Calculated properties

r2SCAN+SOC predicts that neutral Zr on the Zn site in tetragonal Sc2 Zn1 Zr1 (P4/mmm) (supercell size: 32 atoms) has a density of states within about 0.4 eV of the Fermi level of 1.156 states/eV per atom.
rMS-RPBEl gives P substituting for Te in orthorhombic Sc1 Se1 Te1 (Cmcm) (8.33% P doping) a density of states within about 0.4 eV of the Fermi level of 0.201 states/eV per atom.
HSE06 hybrid DFT predicts that a neutral Mg vacancy defect (11-fold site) in hexagonal Ca1 In4 Mg6 (P-6m2) (supercell size: 33 atoms) has a density of states within about 0.4 eV of the Fermi level of 0.318 states/eV per atom.
MS1 gives Ni2SeS3 (P-3m1) a density of states within about 0.4 eV of the Fermi level of 0.370 states/eV per atom.
DFT-LDA predicts that Ag substituting for Cu (site 1 of 2) in monoclinic As1 Cu3 S3 Se1 (Cm) (1 of 12 replaced) has a density of states within about 0.4 eV of the Fermi level of 0.300 states/eV per atom.
vdW-DF-cx predicts that orthorhombic In3 La2 Mg3 Y1 Zn6 (F222) has a density of states within about 0.4 eV of the Fermi level of 0.534 states/eV per atom.
r2SCAN meta-GGA gives Ni substituting for Cu in orthorhombic Ag1 Cu1 In4 (Cccm) (1 of 6 replaced) (remark: doubtful) a density of states within about 0.4 eV of the Fermi level of 0.347 states/eV per atom.
r2SCAN meta-GGA gives tetragonal C1 Mo2 (I4/mcm) a density of states within about 0.4 eV of the Fermi level of 0.578 states/eV per atom.
vdW-DF-C09 gives a neutral Zr vacancy defect in tetragonal Ir2 La1 Zr2 (I4/mmm) (supercell size: 25 atoms) a density of states within about 0.4 eV of the Fermi level of 0.840 states/eV per atom.
r2SCAN+rVV10 predicts that monoclinic Bi1 Ga2 In1 Sb2 Te9 (Cm) (remark: doubtful: the average over energy may be far from the value at the Fermi level itself, and can even change the other way) has a density of states within about 0.4 eV of the Fermi level of 0.294 states/eV per atom.
GGA-PBEsol gives a neutral Mg interstitial in tetragonal Ir4 Mg8 Sr1 (I4/mmm) (supercell size: 52 atoms) a density of states within about 0.4 eV of the Fermi level of 0.617 states/eV per atom.
HSE06 hybrid DFT gives Zn substituting for In in rhombohedral Ag1 In1 Se2 (R-3m) (1 of 7 replaced) a density of states within about 0.4 eV of the Fermi level of 0.294 states/eV per atom.
SCAN+rVV10 predicts that MnFeRh4Al2 (P4/mmm) has a density of states within about 0.4 eV of the Fermi level of 0.228 states/eV per atom, a spin polarisation near the Fermi level of 55.44 % and a largest spin moment on one atom of 3.883 μB.
r2SCAN meta-GGA predicts that orthorhombic ordered W0.25Mo1.75N (Pmm2) has a density of states within about 0.4 eV of the Fermi level of 0.580 states/eV per atom.
mBEEF predicts that a neutral Nb-on-Mo antisite (site 2 of 5) in Nb3Mo5CN7 (Pm) (32-atom cell) has a density of states within about 0.4 eV of the Fermi level of 0.281 states/eV per atom.
HSE06 hybrid DFT gives trigonal Mg1 Sb2 Zr1 (P-3m1) a density of states within about 0.4 eV of the Fermi level of 0.254 states/eV per atom.
HSE06 hybrid DFT gives Fe substituting for Co in tetragonal C1 Co1 La2 Mg1 (P4/mmm) (1 of 6 replaced) a density of states within about 0.4 eV of the Fermi level of 0.487 states/eV per atom.
HSE06 hybrid DFT predicts that Te substituting for Se in orthorhombic N1 Se1 Ti3 (Cmcm) (1 of 6 replaced) has a density of states within about 0.4 eV of the Fermi level of 0.443 states/eV per atom.
OFR2 gives a neutral Al vacancy defect in tetragonal Al2 Mg1 Pt9 (P4/mmm) (supercell size: 48 atoms) a density of states within about 0.4 eV of the Fermi level of 0.700 states/eV per atom.
HSE06 hybrid DFT predicts that neutral Tl on the Pd site in cubic F3 Pd1 Tl1 (Pm-3m) (supercell size: 40 atoms) (remark: doubtful: the cells may be in different spin or electronic states, so their differences needn't come from the stated change) has a density of states within about 0.4 eV of the Fermi level of 0.169 states/eV per atom.
GGA-PBEsol gives a neutral Sn-on-Ta antisite in Ti3TaSn2 (P-3m1) (54-atom cell) a density of states within about 0.4 eV of the Fermi level of 0.837 states/eV per atom.
HSE06 hybrid DFT gives Ag substituting for Cu in rhombohedral Al1 Cu2 Ir1 Sc4 (R-3m) (1 of 8 replaced) a density of states within about 0.4 eV of the Fermi level of 0.478 states/eV per atom.
r2SCAN+SOC predicts that a neutral Zn vacancy (site 1 of 3) in Ba4PdZn3 (Pmm2) (32-atom cell) has a density of states within about 0.4 eV of the Fermi level of 0.855 states/eV per atom.
MGGAC predicts that cubic Au1 Mg2 Rh1 (Fm-3m) has a density of states within about 0.4 eV of the Fermi level of 0.368 states/eV per atom.
HSE06 hybrid DFT predicts that orthorhombic Cr1 Cu1 In1 S4 (Imma) has a density of states within about 0.4 eV of the Fermi level of 0.291 states/eV per atom, a spin polarisation near the Fermi level of 60.71 % and a largest spin moment on one atom of 2.874 μB.
OFR2 gives Bi substituting for Mo in Cr3Si-type Mo3Al (8.33% Bi doping) a density of states within about 0.4 eV of the Fermi level of 0.661 states/eV per atom.
HSE06 hybrid DFT predicts that hexagonal Ge1 Ir1 La1 (P6_3/mmc) has a density of states within about 0.4 eV of the Fermi level of 0.647 states/eV per atom.
SG4 gives rock-salt InSe (Fm-3m) a density of states within about 0.4 eV of the Fermi level of 0.435 states/eV per atom.
HSE06 hybrid DFT gives a neutral Pd vacancy defect (11-fold site) in tetragonal Pd5 Si1 Y1 (P4/mmm) (supercell size: 28 atoms) a density of states within about 0.4 eV of the Fermi level of 0.147 states/eV per atom.
BEEF-vdW gives a neutral Mg vacancy defect (site 2 of 3) in tetragonal Cr1 Mg6 Ni1 O8 (P4/mmm) (supercell size: 32 atoms) a density of states within about 0.4 eV of the Fermi level of 0.107 states/eV per atom, a spin polarisation near the Fermi level of 0.39 %, a net spin moment of the cell of 9.548 μB and a largest spin moment on one atom of 2.847 μB.
DFT-LDA gives orthorhombic Ba1 Mg1 (Pmma) a density of states within about 0.4 eV of the Fermi level of 0.998 states/eV per atom.
SOGGA predicts that tetragonal Ag2 Ca3 Pd2 Sr1 (P-4m2) has a density of states within about 0.4 eV of the Fermi level of 0.473 states/eV per atom.